formula & case & theory & remark & result \\
\hline
bare W(110) surface & reaction Hf(OtBu)4 → C16H35HfO4* + H* (by C-H scission; Hf(OtBu)4 = tetrakis(tert-butoxo)hafnium) at a full inhibitor layer of (dimethylamino)trimethylsilane (bound by SiMe3(NMe2) → SiC5H14N* + ½ H2; 2.0 per nm²), slab cell with a surface area of 1.48 nm² & r2SCAN+rVV10 & - & d(C–H) of the reacting pair at the TS 1.62 Å; d(H–W) of the reacting pair at the TS 1.84 Å; d(C–W) of the reacting pair at the TS 2.49 Å \\
bare Ru(0001) surface & reaction Hf(NMe2)4 → C8H23HfN4* + H* (by C-H scission; Hf(NMe2)4 = tetrakis(dimethylamido)hafnium) at a full inhibitor layer of pyridine (bound by pyridine → pyridine*; 2.5 per nm²), slab cell with a surface area of 1.57 nm² & r2SCAN+rVV10 & an unconfirmed saddle; the inhibitors move aside, over an unknown barrier & d(C–H) of the reacting pair at the TS 1.58 Å; d(H–Ru) of the reacting pair at the TS 1.86 Å; d(C–Ru) of the reacting pair at the TS 3.02 Å \\
bare Cu(111) surface & reaction Ru(EtCp)2 → C14H17Ru* + H* (by C-H scission; Ru(EtCp)2 = bis(ethylcyclopentadienyl)ruthenium) at a full inhibitor layer of 2,2,6,6-tetramethyl-3,5-heptanedione (enol) (bound by Hthd → C11H19O2* + ½ H2; 1.3 per nm²), slab cell with a surface area of 1.48 nm² & r2SCAN+rVV10 & the inhibitors move aside, over an unknown barrier & d(C–H) of the reacting pair at the TS 1.74 Å; d(H–Cu) of the reacting pair at the TS 1.63 Å; d(C–Cu) of the reacting pair at the TS 2.14 Å \\